Simulation summary

Mn at the Σ3 (112) coherent twin (symmetric tilt about [1$\bar{1}$0]) in bcc Mo, solute in place of Mo, solute density per area 1.37 nm⁻²
functional: r2SCAN
remark: the functionals differ on the solute's moment
μ(Mn solute): 3.32 Bohr magnetons

hcp Ru (10$\bar{1}$1)[1$\bar{2}$10] symmetrical tilt grain boundary containing Mn, solute in place of Ru, solute density per area 1.52 nm⁻²
functional: LDA
remark: the functionals differ on the solute's moment
μ(Mn solute): 0.00 Bohr magnetons

Mn at the Σ11 [1$\bar{1}$0] symmetric tilt grain boundary with (113) boundary plane in fcc Cu, solute in place of Cu, solute density per area 4.72 nm⁻²
functional: LDA
μ(Mn solute): 3.53 Bohr magnetons